Calculated properties

Crystal, Case, Functional, Remark, Result
a-HfO2 (6.7 OH/nm²), "reaction O-[C6H11]* + Hf(NMe2)4 → O-Hf(NMe2)3* + [C6H11]NMe2 (Hf(NMe2)4 = tetrakis(dimethylamido)hafnium) at a full inhibitor layer of 3-hexyne (bound by hexyne + H* → C6H11*; 2.5 per nm²), less one molecule per cell,, surface cell area 1.19 nm², p = 10 Pa", transition-state theory on rev-vdW-DF2//r2SCAN+rVV10, not checked against measurements; an unconfirmed saddle; one patch of a glass that a learned potential made; with estimated vibrations, "lg(k/s⁻¹) for the reaction starting from the adsorbed state, 250 °C -3.4"
a-SiO2 (4.1 OH/nm²), "reaction O-H* + Mo(PhEt)2 → O-Mo(PhEt)(PhEt·H)* (Mo(PhEt)2 = bis(ethylbenzene)molybdenum) at a full inhibitor layer of acetic acid (bound by AcOH + OH* → C2H3O2* + H2O; 3.4 per nm²), surface cell area 1.45 nm², p = 10 Pa", transition-state theory on rev-vdW-DF2//r2SCAN+rVV10, not checked against measurements; a spectator ligand has slipped on or left its metal; one patch of a glass that a learned potential made; the slab has a lower form; with estimated vibrations, "lg(k/s⁻¹) for the reaction starting from the adsorbed state, 250 °C -5.8"
amorphous Si3N4 with 4.3 NH2 and 4.3 NH per 100 Å² of surface, "reaction [C5H7O2]* + Mo(NtBu)2(NMe2)2 → NMe2* + [C5H7O2]Mo(NtBu)2(NMe2) (Mo(NtBu)2(NMe2)2 = bis(tert-butylimido)bis(dimethylamido)molybdenum) at a full inhibitor layer of acetylacetone (enol) (bound by Hacac + NH2* → C5H7O2* + NH3; 3.4 per nm²), less one molecule per cell,, surface cell area 1.16 nm², p = 10 Pa", transition-state theory on rev-vdW-DF2//r2SCAN+rVV10, "not checked against measurements; crowded by its periodic images; from a constrained structure, not a true saddle; its edge-sharing tetrahedra may be unusually reactive; one patch of a glass that a learned potential made; the slab has a lower form; with estimated vibrations", "lg(k/s⁻¹) for the reaction starting from the adsorbed state, 250 °C -32.7"
bare Ru(0001), "reaction [C2H5S]* + HfCp(NMe2)3 → NMe2* + [C2H5S]Hf(C5H5)(NMe2)2 (HfCp(NMe2)3 = (cyclopentadienyl)tris(dimethylamido)hafnium) at a full inhibitor layer of diethyl sulfide (bound by Et2S → C2H5S* + C2H5*; 2.5 per nm²), 1.57 nm² cell, gas at 10 Pa", transition-state theory on rev-vdW-DF2//r2SCAN+rVV10, not checked against measurements; with estimated vibrations, "lg(k/s⁻¹) for the reaction starting from the adsorbed state, 250 °C -19.9"
a-Al2O3 (7.2 OH/nm²), "reaction WF6 → WF5* + F* at a full inhibitor layer of acetic acid (bound by AcOH + OH* → C2H3O2* + H2O; 5.4 per nm²), less one molecule per cell,, surface cell area 1.11 nm², p = 10 Pa", transition-state theory on ωB97M-V//r2SCAN+rVV10, "not checked against measurements; a higher saddle may lie on the way; a surface atom is drawn up, over an unknown barrier; from a constrained structure, not a true saddle; one patch of a glass that a learned potential made; the reference layer relaxed to a lower form; the slab has a lower form; the top may be a constrained point on the way into the layer; with estimated vibrations", "lg(k/s⁻¹) for the reaction starting from the adsorbed state, 400 °C -8.4"
bare (110) face of tungsten, "reaction HfCl4 → HfCl3* + Cl* at a full inhibitor layer of 1,2-ethanedithiol (bound by ethanedithiol → C2H4* + 2 S* + H2; 2.0 per nm²), surface cell area 1.48 nm², p = 10 Pa", transition-state theory on rev-vdW-DF2//r2SCAN+rVV10, "not checked against measurements; an unconfirmed saddle; the inhibitors move aside, over an unknown barrier; with estimated vibrations", "lg(k/s⁻¹) for the reaction starting from the adsorbed state, 250 °C 11.2"